Relaxed structures from a DFT study of these cases:
- H2O adsorbed on a full inhibitor layer of acetic acid (bound by AcOH + OH* → C2H3O2* + H2O; 4.1 per nm²) on amorphous MoO3 with 4.1 OH per nm² (a model of molybdenum's native oxide)
- the reaction C2H3O2* + H2O → AcOH + OH* at a full inhibitor layer of acetic acid (bound by AcOH + OH* → C2H3O2* + H2O; 4.1 per nm²) on amorphous MoO3 with 4.1 OH per nm² (a model of molybdenum's native oxide)

They can include metastable forms and reference structures, such as a clean host or a free molecule. Learned potentials proposed many of the starting structures, and made any amorphous part.

A slab (C12H20Mo24O82), relaxed in r2SCAN+rVV10 with the first 43 atoms held:
138
Lattice="13 0 0 -6.5 11.2583 0 0 0 30" pbc="T T F"
O -2.151 4.494 6
O -0.95 9.185 7.229
O 8.567 1.091 7.396
Mo -2.117 4.834 7.626
O -1.539 6.527 7.747
O 6.435 5.624 7.984
O 9.152 5.327 8.115
O -0.499 4.087 8.322
O 10.257 3.019 8.43
O 5.813 8.746 8.506
O 2.169 2.164 8.592
O 3.189 4.625 8.637
Mo -1.074 8.255 8.609
O 0.763 7.199 8.722
Mo 8.963 1.84 8.828
O 2.924 8.847 8.979
O 7.749 3.328 9.081
Mo 7.602 5.463 9.164
O -2.623 8.65 9.317
O 4.824 2.537 9.488
Mo 2.947 3.269 9.6
O 0.022 9.267 9.84
O 9.829 0.616 9.915
O -0.38 1.605 9.937
O 7.693 7.056 9.885
Mo 1.635 8.255 9.87
Mo -0.291 3.282 9.985
O -5.095 9.765 10.029
O 7.378 1.193 10.089
Mo 6.277 8.704 10.109
O -2.503 11.09 10.23
Mo 6.331 2.698 10.397
O 1.331 3.843 10.587
O 6.424 4.612 10.554
O -1.199 6.78 10.633
O 5.244 7.024 10.683
O 5.21 9.742 10.908
Mo -3.538 9.984 10.949
O 9.081 5.018 10.977
O -1.529 3.874 11.064
O 2.178 7.141 11.236
O 3.85 4.557 11.278
O 2.118 9.838 11.312
O 3.034 2.051 11.469
Mo 9.046 0.246 11.631
O 9.119 2.434 11.629
Mo 4.897 5.766 11.909
O -2.725 8.573 12.028
O 5.97 2.455 12.053
Mo 9.685 4.014 12.247
Mo -1.531 7.206 12.253
O -4.069 10.875 12.362
O 7.019 8.33 12.587
O 10.327 0.192 12.703
O 7.557 0.564 12.805
O 0.093 7.762 12.818
O -2.151 5.71 12.93
O 0.852 1.828 13.111
O 6.086 5.092 13.085
O 3.897 6.691 13.077
Mo 2.821 1.714 13.156
Mo 1.981 7.257 13.229
O 11.138 3.059 13.41
O 4.543 0.854 13.599
O 8.604 4.266 13.59
O 3.183 3.203 13.836
Mo 6.302 1.219 13.955
Mo -0.514 2.299 14.244
O 1.553 5.926 14.182
O 2.315 8.579 14.233
Mo 7.128 8.401 14.3
O 6.585 2.845 14.614
O 7.518 6.553 14.67
O -1.958 7.709 14.749
O 6.144 9.929 14.719
O -4.294 8.928 14.76
Mo 6.925 4.827 14.889
O 11.951 0.86 15.185
O 2.356 0.963 15.191
O 6.629 0.229 15.277
O 0.165 3.397 15.32
O 5.455 7.634 15.38
O 5.494 4.996 15.743
H 3.35 6.342 15.939
O 9.929 2.512 15.958
C 4.572 8.086 16.15
O -2.154 10.176 16.122
Mo -2.564 8.273 16.228
O 8.07 4.459 16.281
O -1.945 5.138 16.377
H 0.522 5.882 16.549
Mo 5.983 10.733 16.475
C 3.483 7.18 16.616
H 2.565 7.747 16.744
O 4.577 9.261 16.653
O -5.563 9.933 16.841
Mo 2.242 1.245 16.929
O -4.049 7.22 16.888
C -1.627 10.976 16.998
O 0.424 1.104 17.147
O 4.327 0.82 17.2
O 2.545 2.858 17.244
Mo 9.575 3.64 17.154
C -1.126 4.765 17.255
O -1.379 7.844 17.333
H 0.185 9.87 17.266
C 0.221 5.344 17.445
O 10.852 0.408 17.554
H 3.789 6.785 17.591
H 0.933 4.552 17.671
C -0.424 10.601 17.786
H 6.649 0.243 17.998
O -1.547 3.83 18.05
H 6.521 6.543 18.024
C 8.598 6.579 17.985
H 0.175 6.029 18.294
O 8.94 2.755 18.445
O 9.212 5.608 18.411
O -3.376 9.402 18.431
H 7.186 8.116 18.491
C 7.317 7.041 18.591
O 5.704 10.394 18.631
O 2.329 0.23 18.685
H -0.775 10.17 18.728
C 4.669 11.141 18.662
C -3.924 10.279 19.101
H -0.534 2.636 19.316
H 0.476 1.505 19.47
H 7.25 6.713 19.625
H 9.628 0.853 19.736
C 10.377 0.082 19.895
O -0.136 2.049 19.975
H 3.401 10.392 20.155
H -5.482 9.981 20.481
C -4.39 10.024 20.503
H 11.051 0.369 20.701
H -3.989 9.085 20.876
H -4.114 10.854 21.152

A slab (C10H16Mo24O80), relaxed in r2SCAN+rVV10 with the first 43 atoms held:
130
Lattice="13 0 0 -6.5 11.2583 0 0 0 30" pbc="T T F"
O -2.151 4.494 6
O -0.95 9.185 7.229
O 8.567 1.091 7.396
Mo -2.117 4.834 7.626
O -1.539 6.527 7.747
O 6.435 5.624 7.984
O 9.152 5.327 8.115
O -0.499 4.087 8.322
O 10.257 3.019 8.43
O 5.813 8.746 8.506
O 2.169 2.164 8.592
O 3.189 4.625 8.637
Mo -1.074 8.255 8.609
O 0.763 7.199 8.722
Mo 8.963 1.84 8.828
O 2.924 8.847 8.979
O 7.749 3.328 9.081
Mo 7.602 5.463 9.164
O -2.623 8.65 9.317
O 4.824 2.537 9.488
Mo 2.947 3.269 9.6
O 0.022 9.267 9.84
O 9.829 0.616 9.915
O -0.38 1.605 9.937
O 7.693 7.056 9.885
Mo 1.635 8.255 9.87
Mo -0.291 3.282 9.985
O -5.095 9.765 10.029
O 7.378 1.193 10.089
Mo 6.277 8.704 10.109
O -2.503 11.09 10.23
Mo 6.331 2.698 10.397
O 1.331 3.843 10.587
O 6.424 4.612 10.554
O -1.199 6.78 10.633
O 5.244 7.024 10.683
O 5.21 9.742 10.908
Mo -3.538 9.984 10.949
O 9.081 5.018 10.977
O -1.529 3.874 11.064
O 2.178 7.141 11.236
O 3.85 4.557 11.278
O 2.118 9.838 11.312
O 3.001 2.044 11.443
Mo 9.035 0.245 11.629
O 9.095 2.449 11.696
Mo 4.892 5.768 11.914
O 5.955 2.446 12.046
O -2.746 8.569 11.989
Mo -1.515 7.242 12.249
Mo 9.676 4.037 12.279
O -4.088 10.863 12.365
O 10.31 0.195 12.708
O 0.13 7.836 12.72
O 7.524 0.522 12.787
O 7.003 8.188 12.842
O -2.138 5.755 12.956
Mo 2.777 1.688 13.122
O 6.074 5.113 13.13
O 3.862 6.661 13.064
O 0.848 1.772 13.18
Mo 1.952 7.265 13.215
O 4.515 0.787 13.525
O 11.119 3.129 13.5
O 8.603 4.371 13.613
O 3.192 3.149 13.838
Mo 6.251 1.152 13.922
O 1.47 5.943 14.153
O 2.301 8.583 14.221
Mo -0.535 2.303 14.316
O -1.806 7.892 14.487
Mo 7.082 8.343 14.543
O 6.519 2.792 14.568
O 6.116 10 14.686
Mo 6.779 4.733 14.947
O 7.345 6.495 14.971
O -4.292 8.777 14.961
O 2.477 0.881 15.201
O 11.85 0.918 15.222
O 6.565 0.174 15.257
H 9.59 5.882 15.301
O 5.178 7.654 15.304
O 0.213 3.346 15.401
O 5.351 4.859 15.799
H 3.179 6.24 15.984
C 4.262 8.084 16.046
Mo -2.363 7.998 16.101
O -3.255 6.285 16.17
O 7.993 4.24 16.263
O -2.142 10.038 16.258
O 4.177 9.304 16.439
Mo 5.8 10.529 16.464
C 3.263 7.129 16.601
H 2.302 7.62 16.731
Mo 2.402 0.845 16.936
O 6.795 9.172 16.864
O -1.006 7.668 17.037
O 0.567 0.523 17.104
O -2.133 3.929 17.073
H 0.352 5.167 17.125
C -1.527 10.81 17.059
H 0.323 9.754 17.207
O 4.453 0.685 17.301
O 10.789 0.43 17.421
O 2.485 2.404 17.528
H 3.643 6.828 17.583
O -3.58 8.45 17.764
C -0.295 10.427 17.794
C -1.531 4.66 17.902
Mo 8.92 4.709 17.86
C -0.057 4.718 18.032
H 6.75 0.069 18.065
H 0.349 3.708 18.079
O -4.01 10.577 18.312
O 8.027 5.974 18.53
C -4.064 9.314 18.53
C 4.442 11.181 18.584
O -2.281 5.393 18.66
H -0.607 9.908 18.707
O 5.325 10.289 18.682
O 8.638 3.38 18.863
H 0.226 5.303 18.902
H 9.667 1.345 19.526
H 7.199 8.944 19.619
C 10.097 0.364 19.72
C -4.723 8.885 19.793
H 2.784 10.899 19.83
H -4.458 7.861 20.035
H 10.675 0.353 20.642
H -4.478 9.58 20.594
